Calculated properties

Crystal & Space group & Case & Functional & Remark & Result \\
\hline
orthorhombic antiperovskite Ca3SiO & Pnma & -2.25% strain along the [100] axis, no transverse cell relaxation & DFT (r2SCAN) & - & E_strained − E_unstrained 5.012 meV/atom; σ_uniaxial (tensile > 0) -3.304 GPa \\
Ga5CoFe4 & P4/mmm & +1% equibiaxial strain in (001) & SevenNet-l3i5 (machine-learned potential) & - & E_strained − E_unstrained 0.666 meV/atom; average of the two in-plane principal stresses (tension taken as positive) 0.833 GPa \\
hexagonal SnTi3 & - & ε_biax = +2% in the (0001) plane, all other strains zero & DFT (PBEsol) & - & E_strained − E_unstrained 11.04 meV/atom; average of the two in-plane principal stresses (tension taken as positive) 5.322 GPa \\
Cd3Hg2Se4Te & Imm2 & -1% equibiaxial strain in (100) & DFT (r2SCAN) & - & E_strained − E_unstrained 1.527 meV/atom; average of the two in-plane principal stresses (tension taken as positive) -0.724 GPa \\
Al4Ga4Sb5As3 & P3m1 & -0.75% equibiaxial strain in (11-20) & PET-MAD-S 1.6+D3(BJ) (machine-learned potential) & - & E_strained − E_unstrained 1.143 meV/atom; average of the two in-plane principal stresses (tension taken as positive) -0.932 GPa \\
Hg4CdSe3STe & C2221 & +1% equibiaxial strain in (010) & hybrid DFT (HSE06) & - & E_strained − E_unstrained 0.811 meV/atom; average of the two in-plane principal stresses (tension taken as positive) 0.438 GPa \\
Ga3InSb3As & R3m & under uniaxial strain of -3% in the [11-20] direction & DFT (PBEsol) & - & E_strained − E_unstrained 6.799 meV/atom; σ_uniaxial (tensile > 0) -2.558 GPa \\
VCr2Mn3 & P4/mmm & +3.38% shear strain between [001] and [110] & MACE-MPA-0 (machine-learned potential) & - & E_strained − E_unstrained 3.468 meV/atom; shearing stress (τ) 2.801 GPa \\
CdAgNaSeS & P3m1 & under uniaxial strain of -1.5% in the [1-100] direction & DFT (r2SCAN) & - & E_strained − E_unstrained 0.843 meV/atom; σ_uniaxial (tensile > 0) -0.734 GPa \\
scheelite-type NaO4I & - & -1% equibiaxial strain in (001) & PET-OMAD-S (machine-learned potential) & - & E_strained − E_unstrained 0.521 meV/atom; average of the two in-plane principal stresses (tension taken as positive) -0.597 GPa \\
InGeP & P3m1 & +1.5% equibiaxial strain in (0001) & r2SCAN+D3(BJ) & - & E_strained − E_unstrained 5.008 meV/atom; average of the two in-plane principal stresses (tension taken as positive) 2.152 GPa \\
InN & - & +2.25% [1-100]/[11-20] shear strain & optPBE-vdW & - & E_strained − E_unstrained 1.276 meV/atom; shearing stress (τ) 1.148 GPa \\
Ag2CaSiS4 & Pmn21 & +1.5% biaxial strain in the (001) plane & SevenNet-0 (machine-learned potential) & - & E_strained − E_unstrained 1.736 meV/atom; average of the two in-plane principal stresses (tension taken as positive) 0.786 GPa \\
NbNaS2 & P-6m2 & ε_biax = -3% in the (0001) plane, all other strains zero & DFT (PBEsol) & - & E_strained − E_unstrained 23.35 meV/atom; average of the two in-plane principal stresses (tension taken as positive) -7.552 GPa \\
YTaO4 & Cmc21 & +3% uniaxial strain along [001] & DFT (PBEsol) & - & E_strained − E_unstrained 6.947 meV/atom; σ_uniaxial (tensile > 0) 5.852 GPa \\
tetragonal TiCaO3 perovskite & - & +1.5% [100]/[001] shear strain & PET-MAD-S 1.6 (machine-learned potential) & - & E_strained − E_unstrained -3.575 meV/atom; shearing stress (τ) 1.156 GPa \\
IrNiGe2 & P21/c & -1.5% equibiaxial strain in (001) & PET-OMat-S (machine-learned potential) & - & E_strained − E_unstrained 4.610 meV/atom; average of the two in-plane principal stresses (tension taken as positive) -3.424 GPa \\
SnGe2C3Si2 & P1 & +2.4% equibiaxial strain in (001) & N12 & - & E_strained − E_unstrained 11.80 meV/atom; average of the two in-plane principal stresses (tension taken as positive) 5.601 GPa \\
Ni4Ti4GeSi3 & Pm & under uniaxial strain of -0.5% in the [100] direction & PET-OMat-S (machine-learned potential) & - & E_strained − E_unstrained 0.189 meV/atom; σ_uniaxial (tensile > 0) -0.904 GPa \\
Al4Ga2P5As & Cm & +3% equibiaxial strain in (001) & GFN1-xTB (tight binding) & - & E_strained − E_unstrained 13.64 meV/atom; average of the two in-plane principal stresses (tension taken as positive) 3.239 GPa \\
VMnInF6 & P312 & under uniaxial strain of -3.6% in the [11-20] direction & DFT (r2SCAN) & doubtful: the cells may be in different spin or electronic states, so their differences needn't come from the stated change & E_strained − E_unstrained -22.97 meV/atom \\
nickeline (NiAs) & P63/mmc & +2.25% biaxial strain in the (0001) plane, other dimensions held & CHGNet 0.3.0 (machine-learned potential) & - & E_strained − E_unstrained 11.10 meV/atom; average of the two in-plane principal stresses (tension taken as positive) 4.491 GPa \\
C2H6N10O2 & P-1 & +2% equibiaxial strain in (001) & r2SCAN+D3(BJ) & - & E_strained − E_unstrained 1.222 meV/atom; average of the two in-plane principal stresses (tension taken as positive) 1.039 GPa \\
Al4CO4 & Cmc21 & ε_biax = +2% in the (001) plane, all other strains zero & DFT (r2SCAN) & doubtful: two programs disagree under PBEsol & E_strained − E_unstrained 9.782 meV/atom \\
rhombohedral BiBa2SbO6 & - & ε_biax = +1% in the (0001) plane, all other strains zero & vdW-DF2 & - & E_strained − E_unstrained 2.350 meV/atom; average of the two in-plane principal stresses (tension taken as positive) 2.404 GPa \\
CBrN & Pmmn & -0.8% equibiaxial strain in (010) & rVV10 & - & E_strained − E_unstrained 0.432 meV/atom; average of the two in-plane principal stresses (tension taken as positive) -0.418 GPa \\
Ir6MoNb & P-6m2 & under uniaxial strain of +2.4% in the [1-100] direction & DFT (r2SCAN) & - & E_strained − E_unstrained 13.15 meV/atom; σ_uniaxial (tensile > 0) 11.78 GPa \\
Ge6SnSi3C6 & Pm & +2% biaxial strain in the (001) plane, other dimensions held & DFT (r2SCAN) & doubtful: two programs disagree under PBEsol & E_strained − E_unstrained 12.65 meV/atom \\
BrI & Cmcm & -2% equibiaxial strain in (001) & r2SCAN+D3(BJ) & - & E_strained − E_unstrained 1.111 meV/atom; average of the two in-plane principal stresses (tension taken as positive) -0.221 GPa \\
β-Y2NCl3 & C2/m & -1.2% uniaxial strain along [010] & PET-OMAD-S (machine-learned potential) & - & E_strained − E_unstrained 0.839 meV/atom; σ_uniaxial (tensile > 0) -1.020 GPa \\
YSc2Al2N5 & C2/m & -0.5% biaxial strain in the (001) plane & PET-OMat-S (machine-learned potential) & - & E_strained − E_unstrained 0.783 meV/atom; average of the two in-plane principal stresses (tension taken as positive) -2.275 GPa \\
Al4Co5 & I4/mmm & ε_biax = -4.5% in the (001) plane, all other strains zero & MEAM (force field) & - & E_strained − E_unstrained 62.37 meV/atom; average of the two in-plane principal stresses (tension taken as positive) -19.79 GPa \\